Computed values

Compound; System; Functional; Remark; Result
a 3-atom Ir cluster on bare TiN(111), ending in Ti; lowest flat-lying form; PBEsol; "includes a change of the slab's own moment; the slab's magnetism may be an artefact"; "minimum Ir–Ir distance within the cluster 2.81 Å; minimum distance to surface Ti atoms 2.37 Å; net Bader charge of the cluster -3.20 e; sum of the Hirshfeld spin moments of the cluster atoms 0.0 μ_B; cluster adhesion energy referenced to the unrelaxed gas-phase cluster in its supported shape (positive means bound) 20.11 eV"
Ir_3 on α-cristobalite SiO2(101) with 4.9 F/nm²; lowest flat-lying form; r2SCAN+rVV10; -; "minimum Ir–Ir distance within the cluster 2.20 Å; minimum distance to surface F atoms 2.80 Å; net Bader charge of the cluster 0.09 e; sum of the Hirshfeld spin moments of the cluster atoms 1.0 μ_B; cluster adhesion energy referenced to the unrelaxed gas-phase cluster in its supported shape (positive means bound) 0.69 eV"
Ir_4 on single-layer MoSe2; lowest flat-lying form; r2SCAN+rVV10; -; "minimum Ir–Ir distance within the cluster 2.43 Å; minimum distance to surface Se atoms 2.30 Å; net Bader charge of the cluster -0.06 e; sum of the Hirshfeld spin moments of the cluster atoms 3.6 μ_B; cluster adhesion energy referenced to the unrelaxed gas-phase cluster in its supported shape (positive means bound) 3.72 eV"
cluster of 5 Ir atoms on the bare TaC(100) surface; lowest heaped or upright form; r2SCAN+rVV10; -; "minimum Ir–Ir distance within the cluster 2.59 Å; minimum distance to surface C atoms 1.92 Å; net Bader charge of the cluster -1.94 e; sum of the Hirshfeld spin moments of the cluster atoms 0.0 μ_B; cluster adhesion energy referenced to the unrelaxed gas-phase cluster in its supported shape (positive means bound) 16.93 eV"
a 2-atom Ir cluster on chlorinated monoclinic HfO2(-111), with 2.3 terminal Cl and 6.9 bridging Cl per nm²; lowest form found, including any reaction with the surface; r2SCAN+rVV10; "may include a change of the surface itself; it reacts with the surface, and a lower structure may well be missing"; "minimum Ir–Ir distance within the cluster 2.63 Å; minimum distance to surface Cl atoms 2.30 Å; net Bader charge of the cluster -0.09 e; sum of the Hirshfeld spin moments of the cluster atoms 0.0 μ_B; cluster adhesion energy referenced to the unrelaxed gas-phase cluster in its supported shape (positive means bound) 6.22 eV"